DFT results

r2SCAN+rVV10 gives the reaction Hf(NMe2)4 → C8H23HfN4* + H* (by C-H scission; Hf(NMe2)4 = tetrakis(dimethylamido)hafnium) at a full inhibitor layer of benzoic acid (bound by PhCOOH → C7H5O2* + ½ H2; 2.0 per nm²), less one molecule per cell, on bare W(110) (1.48 nm² cell) a QTAIM charge of the reacting W atom at the transition state of 0.27 e, a QTAIM charge of the reacting C atom at the transition state of 0.13 e and a QTAIM charge of the reacting H atom at the transition state of -0.20 e.